Crystal; Case; Theory; Remark; Surface excess energy per unit area relative to the parent crystal and gaseous H2O at 0 K, averaged over both sides [J m⁻²]; Excess energy over the bulk monoclinic (P21/c) polymorph and free H2O molecules at 0 K [meV per cation]; ΔE_rxn per pair of charges added to the faces (clean-slab reference, H2O consumed, exothermic if negative) [eV]
a free-standing (111) film of 5 cation layers cut from polar orthorhombic (Pca21) ZrO2; polar axis c, 1×2 cell, with 1 × (OH⁻ added on the positive face and H⁺ added on the negative face) per 92 Å² cell; r2SCAN+rVV10; "not checked against measurements; includes the effect of the field from its faces' net charge"; 1.354; 421.5; -2.684